Computed values

RuZr5 [Cmmm, orthorhombic] / HISS / density of states within about 0.2 eV of the Fermi level: 0.595 states/eV per atom
CdSb2 [I4122, tetragonal], -0.75% biaxial strain in the (110) plane / optB86b-vdW / density of states within about 0.2 eV of the Fermi level: 0.126 states/eV per atom
hexagonal tricobalt nitride, +1.5% uniaxial strain along [0001] / HSE06 hybrid DFT (remark: doubtful: the cell isn't fully relaxed) / density of states within about 0.2 eV of the Fermi level: 0.146 states/eV per atom / spin polarisation near the Fermi level: -45.02 % / largest spin moment on one atom: 2.101 μB / energy relative to the unstrained cell: 66.50 meV/atom / uniaxial stress, positive in tension: 2.864 GPa
La2Pd2PBiO2 [P4mm, tetragonal], at 10 GPa / OFR2 / density of states within about 0.2 eV of the Fermi level: 0.422 states/eV per atom
indium(I) sulfide (In2S) [Cmcm, orthorhombic], -4.5% biaxial strain in the (001) plane / HSE06 hybrid DFT / density of states within about 0.2 eV of the Fermi level: 0.170 states/eV per atom / energy relative to the unstrained cell: 46.52 meV/atom / mean in-plane stress, positive in tension: -7.547 GPa
Mg2CdOTe2 [C222, orthorhombic] / HSE06 hybrid DFT / density of states within about 0.2 eV of the Fermi level: 0.021 states/eV per atom
ScHfZnSn [P4mm] / DFT-LDA / density of states within about 0.2 eV of the Fermi level: 1.030 states/eV per atom / mean Fermi velocity: 2.512 10⁵ m/s
WVCN [Pmn21, orthorhombic], on the lattice of NbWCN / r2SCAN meta-GGA / density of states within about 0.2 eV of the Fermi level: 0.122 states/eV per atom
ZrHfO [P3m1, trigonal], +1.2% shear strain between [0001] and [1-100] / DFT-LDA / density of states within about 0.2 eV of the Fermi level: 0.296 states/eV per atom / mean Fermi velocity: 5.012 10⁵ m/s / energy relative to the unstrained cell: 0.684 meV/atom / shear stress: 1.223 GPa
PtTi2 [I4/mmm, tetragonal] / BEEF-vdW / density of states within about 0.2 eV of the Fermi level: 0.619 states/eV per atom / mean Fermi velocity: 4.520 10⁵ m/s / shear modulus (Hill average): 74.47 GPa / Young's modulus (Hill average): 192.9 GPa / elastic constant C11: 238.3 GPa / elastic constant C12: 120.8 GPa
AgPtTi [I4mm, tetragonal], on the lattice of TiNiAg / BLYP / density of states within about 0.2 eV of the Fermi level: 0.543 states/eV per atom / mean Fermi velocity: 3.524 10⁵ m/s
ordered Sn0.5Ge1.5Pb3 [I-4m2, tetragonal] / HISS / density of states within about 0.2 eV of the Fermi level: 0.158 states/eV per atom
Ir3Cu [Cmmm, orthorhombic], +2.4% uniaxial strain along [100], other dimensions held / TASK / density of states within about 0.2 eV of the Fermi level: 1.407 states/eV per atom / mean Fermi velocity: 3.439 10⁵ m/s
Au2Si [Fm-3m] / DFT-LDA / density of states within about 0.2 eV of the Fermi level: 0.368 states/eV per atom / mean Fermi velocity: 11.36 10⁵ m/s
BaGeO [R-3m, rhombohedral], on the lattice of BaGeF / r2SCAN meta-GGA / density of states within about 0.2 eV of the Fermi level: 0.325 states/eV per atom
MoCr3Nb2 [R-3m, rhombohedral], -0.5% biaxial strain in the (0001) plane / r2SCAN meta-GGA / density of states within about 0.2 eV of the Fermi level: 1.035 states/eV per atom / energy relative to the unstrained cell: 0.548 meV/atom / mean in-plane stress, positive in tension: -1.499 GPa